Simulation summary

At the r2SCAN level, CrAl<sub>6</sub> [Cmcm] shows a magnetization M of 0.00 μ_B/atom. At the r²SCAN+rVV10 level, NaZnP [P4/nmm] shows a magnetization M of 0.00 μ_B/atom. According to r2SCAN, Rb<sub>2</sub>AlBO<sub>4</sub> [F-43m] has a magnetization M of 0.00 μ_B/atom. According to r²SCAN+rVV10, CsCl-type RbCl has a magnetization M of 0.00 μ_B/atom. At the r²SCAN+rVV10 level, zincblende BePo shows a magnetization M of 0.00 μ_B/atom. At the r²SCAN+rVV10 level, KIrP [P4/nmm] shows a magnetization M of 0.00 μ_B/atom. According to PBE, BaSn [Cmcm] has a magnetization M of 0.00 μ_B/atom. At the r²SCAN+rVV10 level, NaPd<sub>3</sub>H<sub>2</sub> [P-3m1] shows a magnetization M of 0.00 μ_B/atom. According to r²SCAN+rVV10, MgZn<sub>2</sub>F<sub>6</sub> [P-31m] has a magnetization M of 0.00 μ_B/atom. At the r²SCAN+rVV10 level, Cd<sub>2</sub>OCl<sub>2</sub> [P-3m1] shows a magnetization M of 0.00 μ_B/atom. At the r2SCAN level, Ba<sub>2</sub>CuNiN<sub>2</sub> [P2<sub>1</sub>/c] shows a magnetization M of 0.17 μ_B/atom. According to r2SCAN, K4SiO4 [P-421c] has a magnetization M of 0.00 μ_B/atom. According to r2SCAN, CuNbMoS<sub>4</sub> [Pmm2] has a magnetization M of 0.00 μ_B/atom. According to r2SCAN, Li<sub>3</sub>MgAlTe<sub>4</sub> [Pnma] has a magnetization M of 0.00 μ_B/atom. At the r2SCAN level, IrTaO<sub>4</sub> [I4<sub>1</sub>md] shows a magnetization M of 0.00 μ_B/atom. According to PBE, LaZrPt [I4/mmm] has a magnetization M of 0.00 μ_B/atom. According to r2SCAN, W2P3 [C2/m] has a magnetization M of 0.00 μ_B/atom. According to r2SCAN, defect chalcopyrite CdGa<sub>2</sub>S<sub>4</sub> has a magnetization M of 0.00 μ_B/atom. At the r2SCAN level, La2Pt2InPbGe2 [Immm] shows a magnetization M of 0.00 μ_B/atom. At the r²SCAN+rVV10 level, NaThIr [Cmcm] shows a magnetization M of 0.00 μ_B/atom. At the r2SCAN level, Ag<sub>2</sub>PtF<sub>6</sub> [P-3] shows a magnetization M of 0.00 μ_B/atom. According to r2SCAN, Na<sub>4</sub>Ru(NO<sub>2</sub>)<sub>6</sub>·H<sub>2</sub>O [C2/c] has a magnetization M of 0.00 μ_B/atom. At the r²SCAN+rVV10 level, ordered CrTeBr<sub>0.5</sub>Cl<sub>0.5</sub> [Pmm2] (remark: the magnetic order is undecided) shows a magnetization M of 1.03 μ_B/atom. At the r²SCAN+rVV10 level, cubic perovskite YRh<sub>3</sub>B (remark: the magnetic order is undecided) shows a magnetization M of 0.10 μ_B/atom. At the r2SCAN level, RbCdZrF<sub>7</sub> [Cmcm] shows a magnetization M of 0.00 μ_B/atom. According to r2SCAN, BaCu4Se3 [R-3m] has a magnetization M of 0.00 μ_B/atom. At the r2SCAN level, Sm<sub>3</sub>Sc<sub>3</sub>Pd<sub>2</sub>Pt [P-62m] (remark: 4f moments left out; the magnetic order is undecided) shows a magnetization M of 0.08 μ_B/atom. According to BEEF-vdW, Ba5Nb2O10 [C2] has a magnetization M of 0.00 μ_B/atom. At the r²SCAN+rVV10 level, LaPt<sub>3</sub>S<sub>4</sub> [C2/m] shows a magnetization M of 0.00 μ_B/atom. At the PBE level, BaSi [I41/amd] shows a magnetization M of 0.00 μ_B/atom. At the r2SCAN level, LaMg<sub>2</sub>Ni [Cmcm] shows a magnetization M of 0.00 μ_B/atom. According to r²SCAN+rVV10, PdPb [P6<sub>3</sub>/mmc] has a magnetization M of 0.00 μ_B/atom.